Within HISS, interstitial O near the interface of SiO2 on 4H-SiC(1-100) (5.5 Å into the 4H-SiC from interface 2, bonded to 1 C + 1 Si at charge 0, bonded to 4 Si at charge -2) (remark: one site in one model; shallow levels aren't counted; its depth differs with its charge) is found to have a stable charge with the Fermi level at the VBM of 4H-SiC of 0.00 e and a stable charge with the Fermi level at the CBM of 4H-SiC of -2 e. Within DFT-r2SCAN, interstitial carbon close to the interface of Al₂O₃ with the (0001) face of 4H-SiC (2.8 Å into the amorphous Al2O3 from interface 1, the Si face, (0001), of 4H-SiC against Al2O3, bonded to 1 Al + 2 O at charge +2, bonded to 2 Al + 1 H + 1 O at charge -2) (remark: one site in one model; shallow levels aren't counted; its rebonding leaves an atom further out short of a bond; the defect moves or rebonds away from this site; its depth differs with its charge) is found to have a stable charge with the Fermi level at the VBM of 4H-SiC of 2 e and a stable charge with the Fermi level at the CBM of 4H-SiC of -2 e.